{"formula": "amorphous multicomponent oxide with In, Ga and Zn cations in a mole ratio of 1:3:2", "case": "Zn atom (bonded to 4 O; 3.88 Å from the defect) at an O vacancy (charge 0; the missing O was bonded to 1 In, 2 Ga and 1 Zn; nearest metals In at 1.6 Å, Ga at 2.0 Å, Zn at 2.1 Å, Ga at 2.2 Å and Zn at 3.6 Å)", "xc": "r2SCAN meta-GGA", "remark": "such values missed their lab check; a learned potential made the glass", "⁶⁷Zn quadrupolar coupling constant C_Q [MHz]": -18.8, "electric-field-gradient (EFG) asymmetry η": 0.44}
{"formula": "Nb4N3", "sg": "I4/mmm", "case": "lithium diffusion by exchange with a vacancy, on Nb's site, paired with a vacancy of Nb", "xc": "PBEsol on r2SCAN geometries", "remark": "not checked against measurements; activation energies built on it missed their lab check", "barrier to migration parallel to the (001) plane [eV]": 3.44, "upper limit on the migration energy for diffusion in all three dimensions [eV]": 4.27, "highest saddle-point energy for solute jumps, relative to the most stable solute–vacancy pair [eV]": 1.59}
{"formula": "C_3≡Si• defect near the interface of SiO2 on the polar faces of 4H-SiC", "case": "0.8 Å into the 4H-SiC from interface 1, the Si face, (0001), of 4H-SiC against SiO2, total charge 0, reaction: Si-H + H′2 → Si-H′ + HH′", "xc": "r2SCAN+rVV10", "remark": "one path at one site in one model; an end point may not be fully relaxed; the same calculation in HSE06 missed its lab check", "transition state (TS) energy with the non-interacting neutral passivated defect and H2 gas molecule as the reference [eV]": 2.64}
{"formula": "F_i in a-In-Ga-O (In:Ga = 1:2)", "case": "mean over sites", "xc": "DD-PBE0", "remark": "a learned potential made the glass; not checked against measurements; a lower hop is often missed; one hop doesn't show how mobile it is", "smallest single-hop migration energy barrier for F at charge -1 [eV]": 1.10}
{"formula": "amorphous In-Zn oxide (In:Zn = 2:1)", "case": "O atom (bonded to 2 In and 2 Zn; 3.49 Å from the defect) at an O vacancy (charge +2; the missing O was bonded to 2 In and 2 Zn; nearest metals Zn at 2.1 Å, In at 2.4 Å, Zn at 2.5 Å, In at 2.7 Å and In at 3.2 Å)", "xc": "r2SCAN meta-GGA", "remark": "not checked against measurements; a learned potential made the glass; without the cell's charged background, about 0.2 eV higher per unit of positive charge; with the core hole its sign may differ", "O 1s binding energy shift without final-state effects, relative to the O average in the defect-free film [eV]": 0.54, "initial-state ΔBE(O 1s) vs. the same atom without the defect [eV]": 0.25}
{"formula": "amorphous HfO2 film on amorphous In3GaZn2O8", "case": "Zn atom (bonded to 3 O at 2.01 to 2.15 Å and 1 In at 2.65 Å; 1.7 Å from the defect's centre; 0.1 Å into the amorphous In3GaZn2O8 from the interface) at an O vacancy (charge 0; 0.4 Å into the amorphous HfO2 from the interface) in a stack", "xc": "PBEsol ΔSCF on HSE06 geometries", "remark": "atoms' shifts narrowly missed their lab check; one small model of the interface", "Zn 2p chemical shift from the average binding energy in the bulk-like region of the amorphous In3GaZn2O8 in the absence of the defect [eV]": -0.02, "initial-state Zn 2p CLS vs. the mean line of the defect-free a-In3GaZn2O8 interior [eV]": 0.52, "final-state contribution to the Zn 2p core-level shift relative to the mean line inside defect-free amorphous In3GaZn2O8 [eV]": -0.54}
{"formula": "tetragonal SrTiO3(001) (TiO2 termination), clean at the outset, after O→F exchange of 2.5 O per nm² with 2 F per O removed", "case": "1.21 nm² cell", "xc": "r2SCAN+rVV10", "mean net atomic charge (Bader) before modification, surface Sr that gains 1 added F neighbors [e]": 1.62, "avg. Bader partial charge, surface Sr carrying 1 added F, after modification [e]": 1.63, "mean Sr–O back-bond length before modification, for back bonds that stay intact, surface Sr bonded to 1 of the added F [angstrom]": 2.691, "mean d(Sr–O) of intact back bonds, post-modification, surface Sr with 1 added F [angstrom]": 2.711}
{"formula": "amorphous HfO2 surface at a coverage of 6.7 F atoms per nm²", "case": "surface F atom (bonded to Hf, and to Zr of the adsorbate; 0.8 Å below the adsorbate-free surface's top heavy atom; one of 2 alike) beside intact adsorbed ZrCl4, coverage 0.84 per nm²", "xc": "PBEsol ΔSCF on r2SCAN+rVV10 geometries", "remark": "its lab check passed, but had no case like this; one small patch, and a learned potential made the glass; the surface is metastable, as it has a lower form; a bond of the surface opens", "F 1s binding energy (referenced to the vacuum level of the adsorbate-free surface, calibrated to one measured line) [eV]": 691.26}
{"formula": "the second transition state in the aqueous cleavage of the Si-O bond of SiF3-OSiH3 (a cluster model of SiO2) by H3PO4", "case": "6 further explicit waters, etchant at 1 mol/L, associative path; at this point: Si-O forms", "xc": "ωB97M-V/SMD//B3LYP-D4", "Si-O Wiberg bond order (bond to the leaving group)": 0.66, "central Si atomic charge (IAO) [e]": 2.00, "IAO-derived partial atomic charge on the O being displaced [e]": -1.01}
{"formula": "VN", "sg": "P-6m2", "case": "interstitial Cl, Cl takes a site of N and pushes that atom out, under 1 bar each of HCl and H2, if no compound forms", "xc": "r2SCAN+rVV10 on rescaled r2SCAN geometries", "remark": "not checked against measurements; the lowest interstitial has a host atom off its site, which may take a high barrier to reach; in the undisturbed crystal it would dissolve less, bind to vacancies much more strongly and perhaps move faster; the small cell strains the interstitial, raising its energy", "log10 of the chlorine solubility (atoms per host atom) at 100 °C": -134.2, "log10 of the chlorine solubility (atoms per host atom) at 400 °C": -76.7, "log10 of the chlorine solubility (atoms per host atom) at 800 °C": -50.0}
{"formula": "Mn diffusion along the coincidence interface of Cu(111) with two sheets of graphene", "case": "matched at 12:13 surface cells, rotated by 16.1°, graphene strained by -1.5% and -1.5%", "xc": "r2SCAN+rVV10", "remark": "the same calculation in r2SCAN missed its lab check; an idealized interface", "E(substitutional Mn) − E(most stable Mn state there) [eV]": 0.00, "E(Mn_Cu + V_Cu pair) − E(most stable Mn state there) [eV]": 0.92, "energy difference between the Mn interstitial or interstitialcy and the most stable state of Mn there [eV]": 0.89}
{"formula": "dried amorphous SiO2, with strained, exposed Si and 1.4 free OH per nm²", "case": "reaction O-H* + Si2Cl6 → O-Si(SiCl3)Cl2* + HCl (first ligand exchange; SiCl3 = trichlorosilyl), 1.45 nm² cell", "xc": "rev-vdW-DF2//r2SCAN+rVV10", "remark": "r2SCAN+rVV10 missed its lab check on barriers; one patch of a glass that a learned potential made", "TS energy relative to isolated reactants [eV]": 0.15, "reverse activation energy relative to the adsorbed products [eV]": 0.58}